At the LAK on r2SCAN geometries level, an O atom (neighbours Zn at 1.99 Å (which has 4 O), Zn at 2.12 Å (4 O), In at 2.13 Å (3 O), In at 2.19 Å (5 O); 2.62 Å from the defect) at an O vacancy (charge +1; the missing O was bonded to 3 In and 1 Ga; nearest metals In at 2.3 Å, Ga at 2.3 Å, In at 2.4 Å, In at 2.5 Å and In at 3.6 Å) in low-density non-crystalline InGaZnO4 (mass density 4.75 g/cm³) (remark: not checked against measurements; a learned potential made the glass; this form is never the stable one in HSE06) shows a Fermi contact coupling A_iso of ¹⁷O of -38.3 MHz, a ¹⁷O hyperfine principal value (smallest in magnitude) of -28.5 MHz, a principal value of A(¹⁷O) with the second-largest magnitude of -28.7 MHz and a principal ¹⁷O HFCC (largest in magnitude) of -57.5 MHz.